First-principles data

tetragonal KCuH₃ in I4/mmm (constrained to the KAuH₃ lattice) was studied in HSEsol, where its theoretical bandgap equals 2.27 eV. monoclinic Au₅In in P2/m was studied in LDA, where its theoretical bandgap equals 0.00 eV. Within r2SCAN0, monoclinic Lu₂C₂N₄O in C2/c (constrained to the La₂C₂N₄O lattice) is found to have a theoretical bandgap of 5.35 eV. tetragonal LaGaH₄F₂ in I4/mmm was studied in HSE, where its theoretical bandgap equals 2.74 eV. Within HSE, InAlAs2 in P3m1 is found to have a theoretical bandgap of 1.37 eV. brownmillerite-type Sr₂In₂O₅ ((100) in-plane biaxial strain of +1.6%) was studied in MS-PBEl, where its theoretical bandgap equals 1.27 eV. Within HSE, rhombohedral Ti₄Ru₃ in R-3 is found to have a theoretical bandgap of 0.00 eV. Within r2SCAN+D3(BJ), MgSnCl6 in P312 is found to have a theoretical bandgap of 2.44 eV. triclinic C₂H₈ClN₅O in P-1 (pressurized to 2 GPa) was studied in OFR2, where its theoretical bandgap equals 4.35 eV. orthorhombic CaAgZnSi₂ in F222 (F222 atomic arrangement) was studied in SCAN+rVV10, where its theoretical bandgap equals 0.00 eV. Within r²SCAN, rhombohedral Mn₃WO₆ in R-3 (remark: not the ground state; doubtful) is found to have a theoretical bandgap of 1.15 eV. Cs2PbHgCl6 in P4/mmm (P4/mmm order with 67% unlike pairs) was studied in HSE, where its theoretical bandgap equals 1.63 eV. trigonal Sn₂Pb₂SSe₃ in P3m1 (pressurized to 4.5 GPa) was studied in evGW0@r2SCAN, where its theoretical bandgap equals 0.60 eV. monoclinic Zn₂SeTe in Cm was studied in LDA, where its theoretical bandgap equals 0.36 eV. As measured, ZnSe0.5Te0.5 (alloy, F-43m) has a band gap of 2.3 eV. Within r²SCAN, rhombohedral Sc₂Fe₃Ir in R-3m (UUD spin structure) is found to have a theoretical bandgap of 0.00 eV. Within DD-PBE0, monoclinic silica (SiO₂) in P2₁ (shear strain of +3% between the [100] and [010] directions) is found to have a theoretical bandgap of 10.29 eV. When unstrained SiO2 (amorphous, fused silica) is measured, the band gap is 9.0 eV (298 K).